Calculated properties

Compound	Space group	Case	Method	Average carrier speed at the Fermi level [×10⁵ m/s]
LaNi$_{2}$Sn$_{2}$	P4/nmm	r²SCAN geometry	LAK	5.16
Heusler LuPd$_{2}$Sn	-	r²SCAN geometry	r2SCAN with spin–orbit coupling	6.65